First-principles data

r2SCAN+rVV10 run on monolayer MoS2, after replacing 8.6 S per nm² by O, 1.40 nm² cell (remark: from a provisional projection) finished: pre-modification mean ICOHP of the back bonds to S that survive, at surface Mo that becomes bonded to 2 added O = -3.46 eV, mean ICOHP of the intact Mo–S back bonds after modification, for surface Mo bonded to 2 added O = -3.42 eV